First-principles data

formula  system  theory  remark  charge state of lowest formation energy with EF at the silicon valence band edge [e]  stable defect charge at the n-type limit of the Si gap (EF = E_CBM) [e]
regular Si-Si bond plus added nitrogen in the near-interface region of SiO2-covered Si(001) (model 2)  1.9 Å into the Si from interface 1  HISS  one site in one model; shallow levels aren't counted; the defect moves or rebonds away from this site  1  0.00